First-principles data

With r²SCAN, we obtain for the (11-21) surface of V6O2N [P-31m] a surface energy σ of 1.95 J/m2.